Simulation summary

Crystal & Space group & Functional & Remark & Result \\
\hline
ordered InP$_{0.4}$As$_{0.6}$ & Imm2 & PET-OMat-S+D3(BJ) (machine-learned potential) & - & G$_{H}$ 27.79 GPa; VRH-averaged elastic modulus E 71.77 GPa; Hill-averaged Poisson ratio 0.291; empirically estimated Vickers hardness 4.196 GPa; aggregate compressional wave velocity V$_{P}$ 4.247 km/s; S-wave velocity of the polycrystalline material 2.305 km/s \\
Mg7Zn & Fm-3m & PET-MAD-S 1.6 (machine-learned potential) & - & G$_{H}$ 16.54 GPa; VRH-averaged elastic modulus E 43.60 GPa; second-order elastic constant C$_{11}$ 49.38 GPa; second-order elastic constant C$_{12}$ 35.14 GPa; second-order elastic constant C$_{44}$ 28.76 GPa; Hill-averaged Poisson ratio 0.318 \\
Ba3TiSn2O9 & P-3m1 & rigid-ion Morse (force field) & - & G$_{H}$ 89.53 GPa; VRH-averaged elastic modulus E 225.7 GPa; second-order elastic constant C$_{11}$ 286.8 GPa; second-order elastic constant C$_{12}$ 98.46 GPa; second-order elastic constant C$_{13}$ 85.19 GPa; second-order elastic constant C$_{33}$ 300.5 GPa \\
Ni$_{2}$HfSi$_{3}$ & P-4m2 & SevenNet-l3i5 (machine-learned potential) & - & G$_{H}$ 34.17 GPa; VRH-averaged elastic modulus E 95.59 GPa; second-order elastic constant C$_{11}$ 211.9 GPa; second-order elastic constant C$_{12}$ 143.4 GPa; second-order elastic constant C$_{13}$ 130.8 GPa; second-order elastic constant C$_{33}$ 188.0 GPa \\
RuVAs & F-43m & PBEsol & - & G$_{H}$ 58.02 GPa; VRH-averaged elastic modulus E 158.8 GPa; second-order elastic constant C$_{11}$ 263.3 GPa; second-order elastic constant C$_{12}$ 170.8 GPa; second-order elastic constant C$_{44}$ 67.54 GPa; Hill-averaged Poisson ratio 0.369 \\
MgPd3Ni2 & P-3m1 & EAM (force field) & - & G$_{H}$ 23.81 GPa; VRH-averaged elastic modulus E 67.28 GPa; second-order elastic constant C$_{11}$ 211.7 GPa; second-order elastic constant C$_{12}$ 120.6 GPa; second-order elastic constant C$_{13}$ 87.58 GPa; second-order elastic constant C$_{33}$ 162.6 GPa \\
Li2CdPbO4 & I-42m & SevenNet-0 (machine-learned potential) & doubtful: it relaxed to a cell whose proportions differ from the given one's by over 8% & G$_{H}$ 22.09 GPa; VRH-averaged elastic modulus E 58.93 GPa; second-order elastic constant C$_{11}$ 105.2 GPa; second-order elastic constant C$_{12}$ 59.52 GPa; second-order elastic constant C$_{13}$ 53.55 GPa; second-order elastic constant C$_{33}$ 52.10 GPa \\
HgCd3SeTe3 & P3m1 & PBEsol & - & G$_{H}$ 13.43 GPa; VRH-averaged elastic modulus E 36.50 GPa; second-order elastic constant C$_{11}$ 61.91 GPa; second-order elastic constant C$_{12}$ 36.77 GPa; second-order elastic constant C$_{13}$ 29.57 GPa; second-order elastic constant C$_{33}$ 71.86 GPa \\
CsSrSb2As2 & Pm & MACE-MPA-0 (machine-learned potential) & - & G$_{H}$ 11.57 GPa; VRH-averaged elastic modulus E 30.25 GPa; Hill-averaged Poisson ratio 0.307; aggregate compressional wave velocity V$_{P}$ 2.883 km/s; S-wave velocity of the polycrystalline material 1.522 km/s; Debye temperature (elastic) 156.4 K \\
ScYCTe & P6$_{3}$mc & PET-MAD-S 1.6 (machine-learned potential) & - & G$_{H}$ 68.63 GPa; VRH-averaged elastic modulus E 163.7 GPa; second-order elastic constant C$_{11}$ 170.4 GPa; second-order elastic constant C$_{12}$ 44.67 GPa; second-order elastic constant C$_{13}$ 46.03 GPa; second-order elastic constant C$_{33}$ 185.7 GPa \\
GaAlMg$_{2}$Li$_{2}$O$_{6}$ & C2 & PBEsol & - & G$_{H}$ 114.4 GPa; VRH-averaged elastic modulus E 274.0 GPa; Hill-averaged Poisson ratio 0.198; aggregate compressional wave velocity V$_{P}$ 8.605 km/s; S-wave velocity of the polycrystalline material 5.283 km/s \\
La$_{2}$AsSe & P4/mmm & SevenNet-0 (machine-learned potential) & - & G$_{H}$ 24.47 GPa; VRH-averaged elastic modulus E 65.68 GPa; second-order elastic constant C$_{11}$ 99.95 GPa; second-order elastic constant C$_{12}$ 71.89 GPa; second-order elastic constant C$_{13}$ 34.35 GPa; second-order elastic constant C$_{33}$ 143.1 GPa \\
ZnNbHfC & P-3m1 & SevenNet-l3i5 (machine-learned potential) & - & G$_{H}$ 63.14 GPa; VRH-averaged elastic modulus E 166.5 GPa; second-order elastic constant C$_{11}$ 217.5 GPa; second-order elastic constant C$_{12}$ 110.2 GPa; second-order elastic constant C$_{13}$ 125.9 GPa; second-order elastic constant C$_{33}$ 218.5 GPa \\
ordered Sr$_{0.25}$Ca$_{0.75}$Sb$_{2}$ & Cm & PET-OMat-S (machine-learned potential) & - & G$_{H}$ 17.73 GPa; VRH-averaged elastic modulus E 44.60 GPa; highest zone-center phonon frequency of the computed cell 174.7 cm⁻¹; energy relative to the composition-weighted average of SrSb$_{2}$ and CaSb$_{2}$ in their P21/m forms 5.294 meV/atom; Hill-averaged Poisson ratio 0.258; aggregate compressional wave velocity V$_{P}$ 3.158 km/s \\
Al$_{3}$Ga$_{4}$P$_{3}$Sb$_{4}$ & R3m & SevenNet-l3i5 (machine-learned potential) & - & G$_{H}$ 26.09 GPa; VRH-averaged elastic modulus E 67.39 GPa; second-order elastic constant C$_{11}$ 89.60 GPa; second-order elastic constant C$_{12}$ 35.18 GPa; second-order elastic constant C$_{13}$ 34.63 GPa; second-order elastic constant C$_{33}$ 97.41 GPa \\
Ca$_{4}$RbCs$_{3}$As$_{2}$Sb$_{2}$ & I4mm & SevenNet-0+D3(BJ) (machine-learned potential) & - & G$_{H}$ 6.10 GPa; VRH-averaged elastic modulus E 16.43 GPa; highest zone-center phonon frequency of the computed cell 209.5 cm⁻¹; energy relative to the composition-weighted average of Cs$_{2}$Ca$_{2}$AsSb and Rb$_{2}$Ca$_{2}$AsSb in their P4mm forms 1.238 meV/atom; Hill-averaged Poisson ratio 0.347; aggregate compressional wave velocity V$_{P}$ 2.639 km/s \\